When La$_{5}$Y$_{3}$O$_{12}$ [No. 24] is calculated with r2SCAN (remark: without LO-TO splitting), the highest optical phonon frequency at Γ is 546 1/cm.
When DyBi$_{2}$O$_{4}$Cl [No. 123] (temp. 600 K) is calculated with r2SCAN, the cutoff frequency for 50% of the phonon heat transport in 100 nm grains is 69 1/cm and the cutoff frequency for 90% of the phonon heat transport in 100 nm grains is 342 1/cm.
We ran r2SCAN on LaCuMgSe$_{3}$ [No. 11] (temp. 300 K) and found that its median phonon MFP for thermal transport is 24 nm, its median group speed of heat-conducting phonon modes is 2.1 km/s and its κ-weighted median phonon relaxation time is 10 ps.
We ran r²SCAN + SOC on chalcopyrite copper aluminium ditelluride and found that its intrinsic thermopower at 900 K with a scattering rate proportional to the density of states is 333 μV K⁻¹.